Computed values

orthorhombic MgTe (Cmc2$_1$, no. 36), P on the Te site ($\mathrm{P_{Te}}$), +1.5% biaxial strain in the (10-10) plane, 1/16 doping by DFT (PBE) -> substitution energy E$_{sub}$ 2.1 eV